Calculated properties

Within r2SCAN meta-GGA, GaTiPN4 (I-4, #82) is found to have a V/N of 11.9 Å³/atom.
Within r2SCAN+rVV10, SbAsSe4 (C2, #5) is found to have a V/N of 26.9 Å³/atom.
Within r2SCAN+U, KNiO2 (P2_1/c, #14) is found to have a V/N of 11.7 Å³/atom.
Within r2SCAN+rVV10, NbRuWTe6 (P21) is found to have a V/N of 27.0 Å³/atom.
Within r2SCAN meta-GGA, TaOsC (P3, #143) is found to have a V/N of 12.4 Å³/atom.
Within r2SCAN+rVV10, Mg2Ga2PN5 (Pc, #7) is found to have a V/N of 11.0 Å³/atom.
Ni2PtF6 (P4_2/mnm, #136) was studied in r2SCAN+U, where its V/N equals 12.3 Å³/atom.
TaMn7Ni8As8 (R3m, #160) was studied in r2SCAN meta-GGA, where its V/N equals 15.0 Å³/atom.